DFT results

crystal, symmetry, system, method, mean isomer shift against CaSnO3 or SnO2 [mm/s]
Ca3Fe2Sn7 intermetallic, "Cmmm, #65", 119Sn Mössbauer effect, r2SCAN, 2.16
LuNiSn4, Cmmm, 119Sn Mössbauer spectrum, r2SCAN, 2.07